Calculated properties

[PET-OMat-S (machine-learned potential)] monoclinic AgHgInTe3 (Cm), Cm ordering, 57% unlike pairs: energy measured from that of the Cm ordering with an unlike-pair fraction of 71% = 8.314 meV atom⁻¹
[DFT (PBEsol)] monoclinic InAlBSb3 (Cc): energy measured from that of the Cm ordering with an unlike-pair fraction of 71% = 0.723 meV atom⁻¹